formula	symmetry	case	method	remark	result
L12 Al$_3$Zr	Pm-3m	-	HSE06 hybrid DFT	not checked against measurements	ballistic conductance per area (across the (001) plane) 0.764 ×10¹⁵ S/m²; ballistic conductance per area (across the (110) plane) 0.763 ×10¹⁵ S/m²; ballistic conductance per area (across the (111) plane) 0.755 ×10¹⁵ S/m²; ballistic conductance per area (mean over all planes) 0.765 ×10¹⁵ S/m²
clean TiN(100) vs. amorphous Si$_3$N$_4$ (4.3 NH$_2$/nm², 4.3 NH/nm²)	-	initial uptake of RuO4 after the inhibitor butylamine (100 Pa; a layer with a one-molecule gap in each cell wherever it stays), at 10 Pa precursor	transition-state theory on optB88-vdW//r2SCAN+rVV10 (no better than guessing on published processes)	r2SCAN+rVV10 missed its lab check on sticking probabilities; first steps on ideal surfaces, not a film's selectivity; one patch of a glass that a learned potential made; the slab has a lower form; this approach missed its lab check on selectivity; uptake on Si3N4 is rough; uptake on TiN(100) is rough	log10 of the uptake rate on TiN(100) over that on Si3N4 (150 °C) 4.8; log10 of the uptake rate on TiN(100) over that on Si3N4 (250 °C) 4.7
gas-phase bond fission of HfF$_2$(OH)$_2$ yielding HfF(OH)$_2$ + F	-	-	r2SCAN-D4//ωB97X-D3(BJ)	not checked against measurements	bond dissociation energy at 0 K 6.90 eV
Si	Fd-3m	ordered alloy with As substituting for 1 of 8 Si atoms, electrically neutral P-43m cell of Si$_7$As, shear loading along [11-2] on (111), fully relaxed apart from the imposed shear	RPBE	-	true shear stress (at 42% shear strain) 6.19 GPa
AlH$_2$F adsorbed on the Al/Rh-terminated RhAl(110) surface	-	-	rev-vdW-DF2	this method missed its lab check	adsorption energy (negative if bound) -3.07 eV; formation energy (against Al(s), HF(g) and H2(g)) -3.51 eV
alpha-quartz SiO$_2$	P3$_2$21	$\mathrm{H_{i}}$–$\mathrm{H_{i}}$ complex, charge -1, spin 1/2, about C2 symmetry, nucleus: Si with 2 H at 1.63 Å and 4 O at 1.68 to 1.73 Å, 1.63 Å from the atom with the most spin	DD-PBE0 on HSE06 geometries	this charge is never the stable one	net spin on the atom (in its Voronoi cell) 0.045 electrons
wurtzite ZnO with Mg on 25% of the cation sites, with the dopants confined to every second basal plane	-	stress-free, Zn36Mg12O48 cell, single domain	DFT-LDA	not checked against measurements	piezoelectric constant e33 1.41 C/m²; piezoelectric constant e31 -0.66 C/m²; piezoelectric constant e15 -0.51 C/m²; piezoelectric constant e31,f of a clamped film -1.43 C/m²
FeSi-type RuSi	P2$_1$3	$\mathrm{As_{i}}$ defect, each chemical potential set to the energy per atom of the pure element	rev-vdW-DF2 with HSE06 band edges	an unsure finite-size correction; not converged with the cell's size; a lower state may be missing; the guest may have taken a host atom's site; not checked against measurements	formation energy with Fermi level in mid gap 6.45 eV; most stable charge with Fermi level in mid gap 1 e
a-SiCN:H (21 at.% H, Si$_{46}$N$_{32}$C$_{26}$H$_{28}$)	-	reaction Si-H + NH3 → Si-NH2 + H2 of one molecule with one Si-H bond, at one 1.47 Å bond picked as typical, with the attacked Si bonded to 1 H, 2 N and 1 C, and the leaving H to 1 Si, with the molecule beside it, before it reacts	r2SCAN+rVV10	the glass is a bond-switching model	Bader charge of the attacked Si 2.87 e; Bader charge of the leaving H -0.68 e; Bader charge of the molecule's N -1.27 e; Bader charge of the transferred H 0.40 e
gas-phase reaction Ti(NMe2)3(NEt2) → TiH(NMe2)3 + EtN=CHMe	-	-	r2SCAN-D4//PBE0-D3(BJ)	not checked against measurements	reaction enthalpy at 298 K 171.2 kJ/mol
amorphous SiOC (9 at.% C, no H, modeled as Si$_{42}$C$_{10}$O$_{64}$)	-	reaction Si-C + NH3 → Si-NH2 + H-C of one molecule with one Si-C bond, one typical bond, r(Si–C) = 1.89 Å, CN(attacked Si) = 2 O + 2 C, CN(leaving C) = 4 Si, θ at C = 84°, 103°, 112° relative to the bond	rev-vdW-DF2 on r2SCAN+rVV10 geometries	the same calculation in r2SCAN+rVV10 missed its lab check on reaction energies; the glass is a bond-switching model; other bonds change too	reaction energy (from the free gas and the empty glass, negative if favourable) 1.00 eV
amorphous oxide of In and Zn in the atomic ratio 1:3	-	Zn atom (bonded to 4 O; 3.60 Å from the defect) at interstitial H (charge -1; as H on metal; nearest metals Zn at 1.7 Å, Zn at 1.7 Å, Zn at 2.6 Å, Zn at 2.6 Å and Zn at 2.7 Å)	r2SCAN meta-GGA	such values missed their lab check; a learned potential made the glass; usually not the lowest form at this charge	quadrupole coupling C_Q of ⁶⁷Zn -12.7 MHz; field-gradient asymmetry η 0.75